1. AgCo4Sn (space group F-43m): optB86b-vdW magnetic moment per atom 0.97 Bohr magnetons per atom
2. CaBi2HfO6 (space group R3), -1.2% biaxial strain in the (0001) plane: MN15 computed energy gap 5.91 eV
3. rhombohedral sodium bisulfide (NaHS) (space group R3m): HSE06 volume per atom 17.3 Å³/atom
4. TiPtAl2 (space group P4/mmm): TM DOS within ~0.2 eV of EF 0.357 states/eV per atom, average Fermi velocity 3.792 10⁵ m/s
5. hexagonal barium nickel trioxide (BaNiO3) (space group P63mc): PBEsol formation energy -1.81 eV/atom
6. monoclinic As2BaHfO8 (space group C2/m): vdW-DF2 (remark: doubtful) hole effective mass (harmonic mean over directions) 3.538 m0
7. orthorhombic B4InN5 (space group Imm2): PET-OMAD-S (machine-learned potential) (remark: without LO-TO splitting) highest phonon wavenumber at q = 0 (without LO–TO splitting) 1110 1/cm
8. monoclinic N6VWZr4 (space group C2/m): HISS (remark: not the ground state) volume per atom 11.2 Å³/atom
9. orthorhombic La2O5Se (space group Aem2): HSE06+D3(BJ) computed energy gap 4.97 eV
10. tetragonal LaTi2Zn (space group P4/mmm): r2SCAN+D3(BJ)-ATM formation energy 0.10 eV/atom
11. tetragonal Cd2PbPtSr (space group I4mm): MACE-MPA-0 (machine-learned potential) (remark: without LO-TO splitting) highest phonon wavenumber at q = 0 (without LO–TO splitting) 112 1/cm
12. tetragonal CdRuTi3Zn (space group I4/mmm): PBEsol volume per atom 15.7 Å³/atom
13. Zr2SSe2Te (space group P3m1): HSE06 DOS within ~0.2 eV of EF 0.124 states/eV per atom
14. tetragonal Co4GeSi (space group P4/mmm): MACE-MPA-0 (machine-learned potential) volume per atom 12.8 Å³/atom
15. tetragonal Al3AuRu2 (space group P4/mmm), using the Ru2CuAl3 cell parameters: WC computed energy gap 0.00 eV
16. tetragonal HgLaOSb (space group P4/nmm), using the LaHgAsO cell parameters: r2SCAN+rVV10 DOS within ~0.2 eV of EF 0.041 states/eV per atom